Simulation summary

compound & symmetry & system & method & remark & result \\
\hline
AlNi & Pm$\bar{3}$m & unsupported Ø 0.79 nm nanowire with [100] axial orientation, made, modeled as a periodic Al$_6$Ni$_6$ cell of 12 atoms & DFT (r2SCAN) & magnetic here, unlike the bulk, perhaps spuriously; functionals differ widely on its moments; its moments gain little, and may vanish with more k-points & largest atomic moment, m$_{max}$ 0.33 Bohr magnetons; lowest signed atom-resolved magnetic moment (positive along the largest moment) -0.02 Bohr magnetons; sum of local magnetic moments per 12-atom cell 0.79 Bohr magnetons \\
PtSi & Pnma & unsupported Ø 0.46 nm nanowire with [010] axial orientation, made, modeled as a periodic Pt$_2$Si$_2$ cell of 4 atoms & PBEsol on rescaled r²SCAN geometries & the relaxation wasn't fully converged; functionals differ widely on its moments; its moments gain little, and may vanish with more k-points; another spin state competes & largest atomic moment, m$_{max}$ 0.00 Bohr magnetons \\